Relaxed structures from a DFT study of these cases:
- the reaction Cd(HCOO)* + F* + HCOOH(g) → Cd(HCOO)2* + HF(g) at a top Cd atom (originally bonded to 7 F) on CdF2(111)
- the reaction Cd(HCOO)2* → Cd vacancy + Cd(HCOO)2(g) at a top Cd atom (originally bonded to 7 F) on CdF2(111)
- the reaction Cd* + 2 F* → Cd vacancy + CdF2(g) at a top Cd atom (originally bonded to 7 F) on CdF2(111)
- the reaction Cd* + 2 F* + 2 HCOOH(g) → Cd vacancy + Cd(HCOO)2(g) + 2 HF(g) at a top Cd atom (originally bonded to 7 F) on CdF2(111)
- the etch reaction CdF2(s) + 2 HCOOH(g) → Cd(HCOO)2(g) + 2 HF(g) of bulk CdF2 (Fm-3m)
- a top Cd atom (originally bonded to 7 F) carrying 1 HCOO (the surface has 1 F fewer) on CdF2(111)
- a top Cd atom (originally bonded to 7 F) carrying 2 HCOO (the surface has 2 F fewer) on CdF2(111)

They can include metastable forms and reference structures, such as a clean host or a free molecule. Learned potentials proposed many of the starting structures, and made any amorphous part.

A slab (2 C, 36 Cd, 70 F, 2 H and 4 O atoms), relaxed in r2SCAN+rVV10 with the first 24 atoms held:
114
Lattice="13.1402 0 0 6.5701 11.3798 0 0 0 27.5" pbc="T T F"
F 0 -0.001 6.001
F 6.57 0 6.001
F 3.285 1.897 6.001
F 9.856 1.896 6
F 6.569 3.794 6.001
F 13.14 3.795 6.001
F 3.284 5.689 6.001
F 9.854 5.689 6.001
F 6.571 7.588 6.001
F 13.14 7.586 6.001
F 9.855 9.484 6
F 16.425 9.484 6.001
Cd 2.191 0 6.79
Cd 8.761 0 6.79
Cd 5.476 1.897 6.79
Cd 12.045 1.897 6.79
Cd 2.19 3.793 6.79
Cd 8.761 3.793 6.791
Cd 5.476 5.689 6.791
Cd 12.046 5.69 6.79
Cd 8.76 7.586 6.79
Cd 15.331 7.586 6.79
Cd 5.476 9.483 6.79
Cd 12.046 9.483 6.789
F 4.379 0.001 7.562
F 1.103 1.906 7.573
F 7.668 1.888 7.565
F 4.373 3.801 7.58
F 10.938 3.791 7.562
F 7.658 5.689 7.565
F 14.239 5.685 7.566
F 4.389 7.585 7.579
F 10.946 7.584 7.557
F 7.671 9.494 7.567
F 14.239 9.477 7.559
F 17.521 11.378 7.561
F 2.203 0.04 9.129
F 5.46 1.914 9.111
F 12.066 1.892 9.105
F 2.198 3.793 9.145
F 8.728 3.788 9.118
F 5.461 5.674 9.135
F 12.045 5.683 9.102
F 8.748 7.588 9.108
F 15.341 7.574 9.117
F 5.486 9.493 9.12
F 12.045 9.487 9.099
F 15.346 11.352 9.118
Cd 4.386 0.013 9.889
Cd 1.116 1.915 9.934
Cd 7.664 1.885 9.876
Cd 10.94 3.783 9.868
Cd 7.654 5.685 9.881
Cd 14.223 5.691 9.883
Cd 4.384 7.565 9.92
Cd 10.942 7.591 9.869
Cd 7.669 9.496 9.879
Cd 14.241 9.478 9.876
Cd 17.538 11.372 9.886
Cd 4.367 3.805 9.956
F 6.563 0.013 10.636
F 9.877 1.881 10.627
F 9.857 5.685 10.637
F 13.128 7.597 10.641
F 9.855 9.5 10.639
F 0.029 0.034 10.687
F 6.523 3.768 10.708
F 13.118 3.783 10.668
F 16.404 5.69 10.722
F 6.552 7.584 10.658
F 16.46 9.431 10.692
F 3.328 1.929 10.757
F 7.736 1.87 12.168
F 10.901 3.779 12.185
F 7.667 5.679 12.162
F 14.156 5.705 12.182
F 10.923 7.598 12.172
F 7.66 9.458 12.168
F 14.231 9.518 12.158
F 10.979 11.35 12.219
F 17.536 11.36 12.194
F 1.143 1.964 12.299
F 4.433 7.495 12.329
F 4.352 3.892 12.438
Cd 0.021 0.008 12.996
Cd 9.863 1.861 12.979
Cd 6.638 3.743 13.003
Cd 13.007 3.806 12.982
Cd 9.82 5.69 12.976
Cd 6.627 7.612 12.989
Cd 13.087 7.611 12.972
Cd 9.859 9.464 12.977
Cd 16.445 9.475 12.999
Cd 13.186 11.35 12.979
Cd 3.377 1.8 13.075
Cd 16.245 5.752 13.056
F 15.218 7.709 13.75
F 5.641 1.845 13.754
F 12.008 1.87 13.781
F 8.789 3.769 13.782
F 11.95 5.724 13.762
F 8.779 7.583 13.779
F 5.495 9.496 13.781
F 12.047 9.467 13.778
F 8.727 11.255 13.756
F 15.362 11.354 13.79
O 14.86 4.125 14.206
O 6.071 5.682 14.234
O 2.953 2.506 15.131
O 4.008 5.714 15.109
C 2.179 3.471 15.203
C 5.241 5.641 15.206
H 15.006 3.804 16.205
H 5.668 5.526 16.216

A slab (2 C, 36 Cd, 70 F, 2 H and 4 O atoms), relaxed in r2SCAN+rVV10 with the first 24 atoms held:
114
Lattice="13.1402 0 0 6.5701 11.3798 0 0 0 27.5" pbc="T T F"
F 0 -0.001 6.001
F 6.57 0 6.001
F 3.285 1.897 6.001
F 9.856 1.896 6
F 6.569 3.794 6.001
F 13.14 3.795 6.001
F 3.284 5.689 6.001
F 9.854 5.689 6.001
F 6.571 7.588 6.001
F 13.14 7.586 6.001
F 9.855 9.484 6
F 16.425 9.484 6.001
Cd 2.191 0 6.79
Cd 8.761 0 6.79
Cd 5.476 1.897 6.79
Cd 12.045 1.897 6.79
Cd 2.19 3.793 6.79
Cd 8.761 3.793 6.791
Cd 5.476 5.689 6.791
Cd 12.046 5.69 6.79
Cd 8.76 7.586 6.79
Cd 15.331 7.586 6.79
Cd 5.476 9.483 6.79
Cd 12.046 9.483 6.789
F 4.382 -0.001 7.56
F 10.958 0.005 7.564
F 1.096 1.899 7.559
F 7.666 1.894 7.56
F 4.393 3.793 7.578
F 10.949 3.794 7.56
F 7.651 5.685 7.572
F 14.229 5.701 7.578
F 4.378 7.581 7.571
F 10.948 7.585 7.56
F 7.667 9.492 7.564
F 14.239 9.469 7.571
F 2.206 0.03 9.116
F 5.487 1.878 9.124
F 12.063 1.925 9.116
F 2.202 3.813 9.103
F 8.751 3.791 9.111
F 5.472 5.687 9.142
F 12.024 5.691 9.124
F 8.745 7.568 9.102
F 15.331 7.582 9.141
F 5.474 9.48 9.112
F 12.049 9.473 9.11
F 15.323 11.358 9.101
Cd 10.96 0.01 9.87
Cd 1.113 1.927 9.886
Cd 7.672 1.869 9.883
Cd 4.401 3.8 9.919
Cd 10.946 3.795 9.878
Cd 7.644 5.672 9.922
Cd 14.232 5.711 9.918
Cd 4.383 7.59 9.886
Cd 10.924 7.578 9.882
Cd 7.669 9.496 9.87
Cd 14.231 9.455 9.921
Cd 10.954 11.376 9.878
F 0.014 0.023 10.638
F 9.848 1.873 10.628
F 9.839 9.465 10.628
F 3.308 1.965 10.682
F 6.586 3.749 10.697
F 13.188 3.847 10.681
F 3.274 5.67 10.693
F 9.798 5.678 10.689
F 6.594 7.596 10.67
F 13.095 7.578 10.696
F 16.422 9.508 10.67
F 13.159 11.323 10.688
F 4.318 -0.001 12.133
F 10.981 3.739 12.133
F 10.994 0.026 12.188
F 7.699 1.813 12.209
F 1.113 1.928 12.2
F 4.386 7.596 12.16
F 10.862 7.574 12.209
F 7.667 9.534 12.188
F 4.463 3.875 12.321
F 7.547 5.662 12.306
F 14.265 5.802 12.321
F 14.271 9.367 12.306
Cd 0.031 0.053 12.984
Cd 3.303 1.908 12.995
Cd 9.906 1.875 12.975
Cd 6.652 3.622 13.047
Cd 13.142 3.814 12.995
Cd 3.297 5.71 13.002
Cd 9.79 5.657 12.99
Cd 12.952 7.571 13.047
Cd 6.577 7.673 12.983
Cd 9.812 9.516 12.975
Cd 16.497 9.532 12.983
Cd 13.144 11.306 12.989
F 5.443 1.734 13.745
F 8.888 3.73 13.745
F 11.921 5.581 13.746
F 11.928 9.562 13.746
F 2.183 0.036 13.796
F 12.081 1.908 13.796
F 2.198 3.806 13.772
F 8.72 7.608 13.776
F 5.516 9.553 13.776
F 15.37 11.356 13.776
O 5.309 6.139 14.193
O 15.801 7.667 14.191
O 6.278 4.348 15.124
O 13.767 7.609 15.125
C 5.758 5.467 15.187
C 14.996 7.718 15.186
H 5.668 5.936 16.181
H 15.449 7.872 16.18

A molecule (2 C, 1 Cd, 2 H and 4 O atoms), relaxed in r2SCAN+rVV10:
9
pbc="F F F"
Cd 0 0 0
O 1.128 -0.383 1.888
C 0.032 -0.612 2.466
O -1.08 -0.552 1.877
H 0.047 -0.876 3.531
O 0.057 -0.604 -2.15
C -0.032 0.612 -2.466
O -0.106 1.539 -1.615
H -0.046 0.877 -3.531
